Calculated properties

Compound, Symmetry, Case, Method, Remark, Substitutional energy [eV]
NiPt₅As, Pmmm, "antimony-for-arsenic substitution, 1 out of 4", HSE, doubtful: it includes the strain energy of another functional's geometry, -0.6